r²SCAN+rVV10 gives Ho4In3 in R-3 a shear modulus of elasticity of 28 GPa and a Young's modulus E of 72 GPa. r²SCAN+rVV10 gives GaGe6Te8 in R-3 a compression modulus of 24 GPa. r²SCAN+U ΔSCF, scaled to measurement predicts that BaZn(BO3)F in P-6 has an estimated lowest 4f→5d absorption energy of Ce³⁺ of 4.76 eV. DFT-r2SCAN gives the (2-1-12) facet of Nb10Ge6C in P-31m a WF of 4.1 eV. r²SCAN+rVV10 gives Mg2In2Se4S in P-3m1 a compression modulus of 38 GPa. DFT-HSE06 gives CuCd2GaTe4 in I-4 a magnetic moment of 0.0 μ_B/atom. DFT-r2SCAN gives the (105) surface of PrCo2As2 in I4/mmm a surface energy per unit area of 1.0 J/m^2. DFT-r2SCAN predicts that the (110) facet of Y2AsSe in P4/mmm has a WF of 2.8 eV. HSE06 with spin-orbit coupling gives Ag2SnTe2S in Cmc21 a ΔE_g (smallest vertical gap minus band gap, HSE06 with SOC) of 0.03 eV and a decrease in the HSE06 bandgap on including SOC of 0.08 eV. DFT-r2SCAN gives the (110) facet of sodalite-type C4A3 (remark: a learned potential puts a cut that couldn't be used 1.15 J/m² lower) a χ (semilocal DFT) of 2.65 eV and an ionization potential (semilocal DFT) of 7.17 eV. DFT-r2SCAN predicts that Hf3SbN in Cmcm has a compression modulus of 163 GPa. DFT-r2SCAN predicts that π-Mg3FeAl9Si5 has a compression modulus of 91 GPa.